First-principles data

Crystal; Case; Theory; Remark; E(0/-1) − E_V, with E_V of Ge [eV]
H interstitial close to the Ge(111)/GeO2 interface; host a-GeO2, depth from interface 1: 2.2 Å, bonded neighbors: 1 O at q = +1, 1 O at q = -1; DFT-r2SCAN; "one site in one model; a metastable level in HSE06; includes a wider rearrangement of the stack; the H stays a proton, with its electrons on the stack's own atoms; the same calculation in HSE06 missed its lab check"; 0.20